First-principles data

According to rSCAN, a sheet of Sn2SSe3 (space group C2/m) (1 layer) (remark: doubtful) has an electron effective mass m* of 0.34 m_0. At the HSE06@PBE level, the neutral oxygen self-interstitial (O_i) in ordered Ge0.25Si0.75O2 (space group Cmmm) (24 atoms per supercell) shows a calculated max. energy gap near EF of 5.967 eV and a calculated energy separation between the highest filled and lowest empty states of 5.967 eV. According to DFT-PBEsol, the (11-20) surface of LaCu2 (space group P6/mmm) (film thickness 10.7 Å) has a surface energy σ of 1.32 J m⁻². At the revPBE level, Al2CoNi (space group P4/mmm) shows a density of electronic states g(E) within roughly 0.4 eV on either side of the Fermi level of 0.558 states/eV per atom. At the DFT-PBE level, the (110) surface of half-Heusler NiMnSb (space group F-43m) (10.4 Å film) shows a magnetization M of 1.33 μB/atom. According to PET-MAD-S 1.6 (machine-learned potential), VTaC2 (space group R-3m) has a cell volume per atom of 10.0 Å³ per atom. At the r2SCAN+D4 level, an atomically thin sheet of Sb2SSeTe (space group R3m) (2-layer-thick film) (remark: doubtful) shows an E_vac − E_VBM of 5.96 eV. At the DFT (LDA) level, antimony selenide (space group Pnma) shows a harmonic average of the effective mass of holes over crystal directions of 0.387 m_0.